Calculated properties

With DD-RSH-CAM, we obtain for substitutional barium on the silicon site in α-silicon nitride (Wyckoff position 6c, coordinated by 4 N at an average distance of 1.74 Å) (remark: a charge may not be stable) a charge-state transition level (−/0) referenced to the VBM of 3.46 eV, a charge-state transition level (−/0) under the CBM of 3.79 eV, a charge-state transition level (2−/−) referenced to the VBM of 3.60 eV and a charge-state transition level (2−/−) under the CBM of 3.65 eV.
With HSE06, we obtain for Ru on Hf's site in HfO2 (Pca21) (remark: less sure for a partly filled d or f shell; the host's gap may be too narrow) a charge-state transition level (+/2+) referenced to the VBM of 0.64 eV, a charge-state transition level (+/2+) under the CBM of 5.44 eV, a charge-state transition level (0/+) referenced to the VBM of 1.87 eV, a charge-state transition level (0/+) under the CBM of 4.20 eV, a charge-state transition level (−/0) referenced to the VBM of 2.71 eV and a charge-state transition level (−/0) under the CBM of 3.36 eV.
Calculations on substitutional silver on the carbon site in 3C-silicon carbide with DD-RSH-CAM + a hydrogenic model with r²SCAN's band mass (remark: less sure for a partly filled d or f shell) yield a charge-state transition level (0/+) referenced to the VBM of 2.40 eV and a charge-state transition level (0/+) under the CBM of 0.04 eV.
Calculations on As on S's site in free-standing monolayer 1T-ZrS2 with r²SCAN+rVV10 + spin-orbit coupling (remark: such values missed their lab check) yield a charge-state transition level (+/2+) referenced to the VBM of 0.32 eV, a charge-state transition level (+/2+) under the CBM of 1.17 eV, a charge-state transition energy E(+2/+1) on the absolute vacuum scale of -6.44 eV, a charge-state transition level (−/+) referenced to the VBM of 0.57 eV, a charge-state transition level (−/+) under the CBM of 0.93 eV and a charge-state transition energy E(+1/-1) on the absolute vacuum scale of -6.19 eV.
Calculations on the O2-on-S defect in unsupported monolayer GaS with rev-vdW-DF2 (remark: such values missed their lab check) yield a charge-state transition level (−/0) referenced to the VBM of 2.59 eV, a charge-state transition level (−/0) under the CBM of -0.16 eV and a charge-state transition energy E(0/-1) on the absolute vacuum scale of -3.85 eV.
Calculations on a coplanar S vacancy pair on neighbouring sites in free-standing 1T-PtS2 monolayer with r²SCAN+rVV10 (remark: such values missed their lab check) yield a charge-state transition level (0/+) referenced to the VBM of 0.34 eV, a charge-state transition level (0/+) under the CBM of 1.73 eV, a charge-state transition energy E(+1/0) on the absolute vacuum scale of -6.34 eV, a charge-state transition level (−/0) referenced to the VBM of 1.86 eV, a charge-state transition level (−/0) under the CBM of 0.21 eV and a charge-state transition energy E(0/-1) on the absolute vacuum scale of -4.82 eV.
Calculations on substitutional boron on the aluminum site neighboring substitutional germanium on the aluminum site in wurtzite aluminum nitride (No. 186) (energetically preferred configuration in each charge state) with DD-r²SCAN (remark: its two charges lie on unlike sites or axes; not checked against measurements) yield a charge-state transition level (−/+) referenced to the VBM of 5.10 eV, a linear pressure coefficient of ε(+1/-1) − E_VBM of 40 meV/GPa and a pressure coefficient of the (+1/-1) transition level relative to the conduction band, as depth below the CBM of 3 meV/GPa.
Calculations on the cross-layer V_S–N_S complex in freestanding single-layer 2H-MoS2 with dielectric-dependent range-separated hybrid r²SCAN (remark: such values missed their lab check) yield a charge-state transition level (0/+) referenced to the VBM of 1.02 eV, a charge-state transition level (0/+) under the CBM of 1.73 eV, a charge-state transition energy E(+1/0) on the absolute vacuum scale of -5.63 eV, a charge-state transition level (−/0) referenced to the VBM of 1.94 eV, a charge-state transition level (−/0) under the CBM of 0.81 eV and a charge-state transition energy E(0/-1) on the absolute vacuum scale of -4.72 eV.
Measurements on Ge (Fd-3m) find a defect level above the valence band of 0.2 eV (for Co, acceptor) and a defect level below the conduction band of 0.3 eV (for Co, upper acceptor level, rounded value). With HISS, we obtain for substitutional cobalt in diamond-cubic germanium (No. 227) (net spin moment: 1 μB for charge 0, 2 μB for charge -1) (remark: may be a broken-symmetry spin state; depends on the cell's size; this method missed its lab check) a charge-state transition level (−/0) referenced to the VBM of 0.17 eV and a charge-state transition level (−/0) under the CBM of 0.89 eV.
Calculations on substitutional cobalt on the hafnium site in monoclinic HZO (No. 7) (net spin moment: 4 μB for charge -1, 3 μB for charge -2) with r²SCAN (remark: this method missed its lab check) yield a charge-state transition level (2−/−) referenced to the VBM of 1.61 eV and a charge-state transition level (2−/−) under the CBM of 2.85 eV.
Calculations on manganese at an interstitial site in α-germanium telluride (No. 160) with DD-RSH-CAM (remark: a lower state may be missing; spin-orbit coupling matters here, and is left out; a less sure level; may be too deep; less sure for a partly filled d or f shell; this method missed its lab check) yield a charge-state transition level (+/2+) referenced to the VBM of 0.38 eV and a charge-state transition level (+/2+) under the CBM of 0.16 eV.
Calculations on interstitial oxygen in amorphous indium gallium zinc oxide (In:Ga:Zn = 5:1:6) (site that forms a peroxide in charge state 0, with one O bonded to Zn at 2.04 Å and In at 2.22 Å and the other to In at 2.36, 2.44 and 2.47 Å) with HSE06 (remark: a learned potential made the glass; not checked against measurements, and a related check on crystals missed; one site in one model; includes a lasting rearrangement of the glass) yield a charge-state transition level (2−/0) referenced to the VBM of 1.45 eV.
Calculations on substitutional tungsten on the indium site neighboring fluorine at an interstitial site in monoclinic IGZO (No. 10) (ordered cations, ground-state configuration in each charge state) with r²SCAN (remark: not checked against measurements) yield a charge-state transition level (+/2+) referenced to the VBM of 1.54 eV, a linear pressure coefficient of ε(+2/+1) − E_VBM of -21 meV/GPa and a pressure coefficient of the (+2/+1) transition level relative to the conduction band, as depth below the CBM of 41 meV/GPa.
With r²SCAN+rVV10 with HSE06 band edges, we obtain for molybdenum at an interstitial site in hexagonal boron nitride (remark: a lower state may be missing; less sure for a partly filled d or f shell; a charge may not be stable; the host's gap may be too narrow) a charge-state transition level (2−/0) referenced to the VBM of 5.38 eV and a charge-state transition level (2−/0) under the CBM of 0.13 eV.
With HISS, we obtain for substitutional lead on the silicon site in alpha-quartz silica (net spin moment: 0 μB for charge 0, 1 μB for charge -1) (remark: this method missed its lab check) a charge-state transition level (−/0) referenced to the VBM of 5.60 eV and a charge-state transition level (−/0) under the CBM of 3.38 eV.
With DD-RSH-CAM, we obtain for tantalum at an interstitial site in tetragonal germanium dioxide (remark: a lower state may be missing; spin-orbit coupling matters here, and is left out; less sure for a partly filled d or f shell; an unsure finite-size correction; the host's gap may be too wide; this method missed its lab check) a charge-state transition level (3+/5+) referenced to the VBM of 3.17 eV and a charge-state transition level (3+/5+) under the CBM of 2.06 eV.
Calculations on platinum at an interstitial site in alpha-alumina (energetically preferred configuration in each charge state) with HSE06 (remark: not checked against measurements) yield a charge-state transition level (+/2+) referenced to the VBM of 3.82 eV, a linear pressure coefficient of ε(+2/+1) − E_VBM of 3 meV/GPa and a pressure coefficient of the (+2/+1) transition level relative to the conduction band, as depth below the CBM of 49 meV/GPa.
With DD-RSH-CAM, we obtain for phosphorus at an interstitial site in tetragonal lead titanate (remark: a lower state may be missing; an unsure finite-size correction; this method missed its lab check) a charge-state transition level (3+/5+) referenced to the VBM of 1.67 eV and a charge-state transition level (3+/5+) under the CBM of 2.21 eV.
Experiment gives Si (Fd-3m) a defect level above the valence band of 0.27 eV (for C, interstitial, donor, (+/0)). Calculations on interstitial C in diamond cubic Si (Fd-3m) (in its lowest form at each charge) with HSE06 yield a charge-state transition level (0/+) referenced to the VBM of 0.30 eV, a linear pressure coefficient of ε(+1/0) − E_VBM of -10 meV/GPa and a pressure coefficient of the (+1/0) transition level relative to the conduction band, as depth below the CBM of -8 meV/GPa.
Calculations on substitutional phosphorus on the niobium site in B-niobium pentoxide with r²SCAN with HSE06 band edges (remark: the carriers may be the host's own; a charge may not be stable; the host's gap is unsure; the carriers probably lie mostly on the host's atoms) yield a charge-state transition level (2+/4+) referenced to the VBM of 1.19 eV and a charge-state transition level (2+/4+) under the CBM of 2.88 eV.
With HSE06, we obtain for N on O's site in amorphous In-Ga oxide (In:Ga = 1:2) (at an O site originally bonded to Ga at 1.81 Å, Ga at 1.86 Å, In at 2.06 Å) (remark: a learned potential made the glass; not checked against measurements, and a related check on crystals missed; one site in one model) a charge-state transition level (−/+) referenced to the VBM of 1.91 eV.
With HSE06, we obtain for substitutional yttrium on the niobium site in ferroelectric lithium niobate (remark: the host's gap is unsure) a charge-state transition level (2+/4+) referenced to the VBM of 1.23 eV, a charge-state transition level (2+/4+) under the CBM of 4.00 eV, a charge-state transition level (2−/2+) referenced to the VBM of 1.46 eV and a charge-state transition level (2−/2+) under the CBM of 3.77 eV.
Calculations on B on Te's site in ZnTe (F-43m) with r²SCAN+rVV10 with HSE06 band edges (remark: spin-orbit coupling matters here, and is left out; an unsure finite-size correction) yield a charge-state transition level (3−/2−) referenced to the VBM of 1.79 eV and a charge-state transition level (3−/2−) under the CBM of 0.53 eV.
With DD-RSH-CAM, we obtain for substitutional carbon on the arsenic site in monoclinic arsenic triselenide (No. 14) (site 4e (3 × Se, mean bond length 2.42 Å)) (remark: this method missed its lab check) a charge-state transition level (0/+) referenced to the VBM of 0.64 eV, a charge-state transition level (0/+) under the CBM of 1.55 eV, a charge-state transition level (−/0) referenced to the VBM of 1.59 eV and a charge-state transition level (−/0) under the CBM of 0.60 eV.